Computed values

- Ba2AuCuAs2 in P-6m2: r2SCAN length of lattice vector a 4.475 Å, c-axis length 9.158 Å, density 7.162 g/cc, mean nearest-neighbour distance 2.868 Å, minimum first-shell coordination distance d_min of Ba 3.436 Å, largest Ba–ligand distance in the first coordination shell 3.468 Å